Calculated properties

According to ωB97X-D3(BJ), gaseous Cu(OH)(iPr-amd) (name: (N,N'-diisopropylacetamidinato)(hydroxo)copper) has a Hirshfeld atomic charge of Cu of 0.57 e, a Hirshfeld (stockholder) charge of coordinated OH of -0.37 e, a net Hirshfeld charge of the N,N'-di(isopropyl)acetamidinato ligand of -0.20 e, a Hirshfeld spin density on Cu of 0.64, an unpaired spin population on the hydroxyl ligand from Hirshfeld analysis of 0.16 and a Hirshfeld spin population on the N,N'-diisopropylacetamidinato ligand of 0.20.
At the HSE06 on r²SCAN geometries level, an In atom (bonded to 7 O; to 6 O without the defect; 3.79 Å from the defect) at interstitial H (charge -1; as H on metal; nearest metals In at 1.9 Å, In at 1.9 Å, In at 2.8 Å, Ga at 3.0 Å and Ga at 3.1 Å) in a-InGaZnO (In:Ga:Zn = 2:3:1) (remark: such values missed their lab check, which had only other elements; a learned potential made the glass; usually not the lowest form at this charge; includes a lasting rearrangement of the glass) shows a C_Q (e²qQ/h) of ¹¹⁵In of -101 MHz.
According to RPBE//rev-vdW-DF2, the dissociation of adsorbed SiH4 into adsorbed SiH3 and H on I-precovered Mo(321) (6.3 I atoms per nm²) (surface cell area 1.11 nm²) (remark: an adsorbed state may be short-lived; it may split as it lands) has an Ea from the adsorbed reactant of 0.02 eV.
According to r²SCAN+rVV10, polar orthorhombic (Pca21) Hf0.25Zr0.75O2 with Y on 6.25% of the cation sites and compensating vacancies on 1.56% of the O sites (stress-free, single Zr23Hf7Y2O63 special quasirandom structure, lowest-barrier path found without constraints for polarization reversal in 32 formula units) has a cell volume per cation at the saddle point of 34.04 Å^3 and a calculated band-gap energy (at the transition state) of 4.20 eV.
According to rev-vdW-DF2, solid Mo2Cl10 (molecular crystal, space group P21/c, 4 formula units per primitive cell) (remark: the crystal's electronic state is unsure) has an average Mo–Cl bond length of 2.353 Å, an intermolecular d_min(Cl···Cl) of 3.48 Å and a closest intermolecular Mo···Cl contact of 4.21 Å.
According to LAK on r²SCAN geometries, MgZnO2 (Pmc21) with Sb on 12.5% of the Mg sites (2.6×10²¹ cm⁻³) (ordered alloy, periodic array of neutral dopants, at the undoped r2SCAN lattice, site symmetry m, no spin-orbit coupling) (remark: not checked against measurements; the host is distorted throughout the cell; another form is close in energy, and other methods may prefer it) has a calculated mean energy of the second-lowest majority-spin impurity band in the gap above the valence band edge of 2.96 eV, a calculated bottom of the second majority-spin impurity band from the bottom of the gap, above the valence-band edge of 2.89 eV, a calculated upper edge of the second-lowest majority-channel impurity band within the gap, above the valence-band edge of 3.03 eV, an occupancy of the second-lowest majority-spin band of impurity states in the forbidden gap of 100 %, a second-lowest majority-spin in-gap impurity-band weight on Sb of 51 % and a 2nd-lowest majority-spin in-gap IB weight on Sb's neighbors of 29 %.
According to r²SCAN-D4//ωB97X-D3(BJ), the ligand-exchange reaction SiH2(CH3)[N(CH3)2] + BH3 → SiH3N(CH3)2 + BH2CH3 in the gas phase (remark: not checked against measurements) has an enthalpy of reaction at 298 K of -11.8 kJ mol⁻¹.
At the r²SCAN+rVV10 level, a 2-atom Ni nanocluster on the (101) face of α-cristobalite SiO2 carrying 2.4 Me3SiO groups/nm² and 2.4 OH groups/nm² (most favorable lying-down configuration) (remark: an atom lies within the surface) shows a shortest Ni-Ni distance in the cluster of 2.11 Å, a shortest distance to a surface H atom of 1.97 Å, a Bader net charge on the supported cluster (positive = electron-deficient) of 0.14 e, a Hirshfeld net spin population N↑ − N↓ of the cluster of 2.0 μB and an adhesion energy relative to the free cluster frozen in its supported geometry (positive = bound) of 1.62 eV.
According to PBEsol with a finer k-mesh on r²SCAN+rVV10 geometries, a shorted capacitor of polar (Pca21) HfO2 (001) between Mo(110) electrodes (8 cation planes thick, bcc Mo strained to fit the film, abrupt single-domain model, polarization counted from cubic fluorite, with 1/2 O added and 1/2 H added for each outermost cation at its top interface, at the top electrode) (remark: the same calculation in r2SCAN+rVV10 missed its lab check; includes any change in the interface's bonding) has an electron barrier with polarization pointing away from the electrode minus that with it pointing toward the electrode of 0.16 eV.
According to rev-vdW-DF2, the band of the O-H stretch of OH bonded to two Zn (one mode per cell) at the reacting site before the step O-H* + SiH3(NiPr2) → O-SiH3* + HNiPr2 on amorphous InGaZnO4 with 6.9 OH/nm² (cell area 1.2 nm²) (remark: such values missed their lab check in r2SCAN+rVV10; one small patch, and a learned potential made the glass) has an ω_harm of 3506 cm⁻¹.
At the ωB97M-V/C-PCM//B3LYP-D4 level, the aqueous cleavage of the Si-O bond of Si(OH)-O at a corner of the cage Si4O6, whose other corners bear H (a cluster model of SiO2) by water (helped by H3PO4) (3 further explicit waters, etchant at 1 mol/L, associative path) (remark: this method missed its lab check) shows an overall free-energy barrier ΔG‡ (25 °C, largest climb from the reactants or any earlier minimum) of 69.7 kJ mol⁻¹ and a log10 of the reaction rate per bond in 1/s from the Eyring equation at 25 °C with 1 M etchant of 0.6.
According to r²SCAN ΔSCF on r²SCAN+rVV10 geometries, an In atom (bonded to 3 C, and to O of the surface) of intact adsorbed InMe3 on AlN(10-10) surface with every topmost Al capped by one OH and every topmost N by one H (adsorbate coverage of 1.08 per nm²) (remark: its lab check passed, but had no case like this; the surface is metastable, as it has a lower form; its calibration, in a metal, may not carry over) has a binding energy Eb of the indium 3d5/2 level with respect to the vacuum level of the surface without adsorbates (calibrated to one measured line) of 448.58 eV.